Ca2H2BrI (P4mm), on the lattice of Sr2H2BrI
functional: PBEsol
static relative permittivity: 15.1

Na₂AgBr₃ (Immm)
functional: r2SCAN
static relative permittivity: 8.2

CdAlNO (Pmc21), on the lattice of ZnAlNO
functional: r2SCAN
static relative permittivity: 7.6

CsHSe (P2₁/m)
functional: PBEsol
static relative permittivity: 6.7

BaAlGaO₄ (P1)
functional: PBEsol
static relative permittivity: 11.8

Na2TeCl4I2 (I4/m)
functional: PBEsol
remark: doubtful
static relative permittivity: 27.0

ordered Mg₀.₄Cd₀.₆O (Imm2)
functional: r2SCAN
remark: doubtful
static relative permittivity: 8.4

CdAl₂SeTe₃ (P1), ε_[010] = -1.5%, uniaxial
functional: PBEsol
static relative permittivity: 10.6

brownmillerite Sr₂In₂O₅
functional: PBEsol
remark: doubtful
static relative permittivity: 13.8

Ca₂CuO₂Cl (R3̄m)
functional: PBEsol
static relative permittivity: 8.2

ZrTi₂O₆ (Cm), under 2.5 GPa
functional: r2SCAN
static relative permittivity: 32.5

KInO2 (P63/mmc)
functional: r2SCAN
static relative permittivity: 9.5

Ag₂GaBSe₃S (P1)
functional: r2SCAN
static relative permittivity: 10.5

CuMgZnAlTe4 (I-4)
functional: r2SCAN+D4
static relative permittivity: 9.3

ZnIn₂TiO₆ (R3), ε_[0001] = -3%, uniaxial
functional: r2SCAN
static relative permittivity: 19.4

K2PtS2 (Immm), +2% biaxial strain in the (010) plane
functional: r2SCAN
static relative permittivity: 8.9

LaLuCu2O2Se2 (P4mm), -2.4% uniaxial strain along [100]
functional: PBEsol
remark: doubtful
static relative permittivity: 20.3

CsScS₂ (P6₃/mmc), under 3 GPa
functional: r2SCAN
static relative permittivity: 12.6

Y₂VAsO₈ (I4̄m2)
functional: PBEsol
static relative permittivity: 10.6

CsIrTe2 (P-3m1)
functional: r2SCAN+D3(BJ)-ATM
static relative permittivity: 12.5

KInCl₄ (I4₁/a)
functional: r2SCAN
static relative permittivity: 6.6

lithium stannate (Cmmm)
functional: PBEsol
static relative permittivity: 11.7

ordered GaSe₀.₇₅S₁.₂₅ (P1), biaxially strained by +2.4% in the (001) plane
functional: r2SCAN
static relative permittivity: 9.4

Rb2LaScS4 (P-3m1), on the lattice of Rb2YScS4
functional: PBEsol
static relative permittivity: 13.6